compound	space group	functional	mass per unit volume [g/cm3]	signed distance to the hull of all other phases (positive above) [meV atom⁻¹]	cohesive energy of the solid [eV/atom]	experiment
WY2O6	P2_12_12_1	r²SCAN	6.50	16	7.00	WY2O6 (P21/m): density = 6630 kg/m³